Calculated properties

Task: estimate the hybrid DFT (HSE06) result for Hg₄Mg₃Se₂Te₅ [R3m, rhombohedral] (under uniaxial strain of +0.8% in the [0001] direction).
Answer: theoretical band gap 0.55 eV